First-principles data

monoclinic CuGe$_2$As$_3$ [Cc]; HSE06; calculated band-gap energy 0.09 eV
BaCu2S2 [Pnma]; HSE06; calculated band-gap energy 2.07 eV [measured: band gap = 2.3 eV (α)]
Fe3Rh2Pd3 [Pmmm]; HSE06; calculated band-gap energy 0.00 eV
monoclinic TbNbO$_4$ [C2/c]; HSE06 (remark: 4f levels left out); calculated band-gap energy 5.24 eV
rhombohedral LiLuSe$_2$ [R$\bar{3}$m]; HSE06; calculated band-gap energy 2.52 eV
BaSi2-type SrGe$_2$; HSE06; calculated band-gap energy 0.80 eV
monoclinic Pd$_2$Au$_5$Zn$_5$ [C2/m]; r2SCAN; calculated band-gap energy 0.00 eV
monoclinic NaBaMnCl$_6$ [C2]; HSE06; calculated band-gap energy 1.92 eV
triclinic C$_{26}$H$_{22}$Bi$_2$Br$_6$S$_4$ [P$\bar{1}$]; HSE06; calculated band-gap energy 2.74 eV
tetragonal La$_2$Sc$_2$Si$_2$O [I4/mmm]; r2SCAN; calculated band-gap energy 0.00 eV
monoclinic Na$_2$YPaTe$_4$ [P2/m]; r2SCAN+rVV10; calculated band-gap energy 0.00 eV
orthorhombic SiPBr [Pmn2$_1$]; HSE06; calculated band-gap energy 2.86 eV
tetragonal CsBrF [I4/mmm]; HSE06; calculated band-gap energy 3.85 eV
monoclinic InAl$_2$P$_3$ [Cc]; GW (G0W0@r2SCAN); calculated band-gap energy 2.59 eV
monoclinic Ba$_5$PdAu [C2/c]; r2SCAN; calculated band-gap energy 0.00 eV
monoclinic Sr$_2$NiNbO$_6$ [C2/m]; r2SCAN+U; calculated band-gap energy 0.00 eV
NiPu2ZrS5 [Cmc21]; HSE06; calculated band-gap energy 0.26 eV
orthorhombic MgSeO$_4$ [Cmcm]; GW (G0W0@r2SCAN); calculated band-gap energy 6.87 eV
triclinic Bi$_3$O$_2$(AsO$_4$)$_2$ [P$\bar{1}$]; HSE06; calculated band-gap energy 0.96 eV
rhombohedral Ba$_3$YScS$_6$ [R$\bar{3}$c]; HSE06; calculated band-gap energy 3.03 eV
tetragonal Ag$_2$GaBSe$_4$ [I$\bar{4}$]; HSE06; calculated band-gap energy 1.94 eV
orthorhombic Rb$_2$BeF$_4$ [Pnma]; r2SCAN; calculated band-gap energy 7.88 eV
tetragonal Sr$_8$As$_5$Cl [I$\bar{4}$]; HSE06; calculated band-gap energy 1.82 eV
monoclinic Ca$_2$ZnRhO$_6$ [P2$_1$/c]; HSE06; calculated band-gap energy 1.30 eV